## SmBiO2S (P3m1), temperature: 300, carriers: holes, doping: 19
DFT-r2SCAN results
mobility of holes at 300 K by AMSET along the second-best axis: 11 cm²/(V s)
share of polar phonons in the pure crystal's scattering of holes at 300 K: 96 %
mobility with 10¹⁹ holes per cm³ at 300 K by AMSET: 36 cm²/(V s)
conductivity with 10¹⁹ holes per cm³ at 300 K by AMSET: 58 S/cm
peak figure of merit with holes at 300 K for an assumed lattice: 0.22
holes' deformation potential: 0.5 eV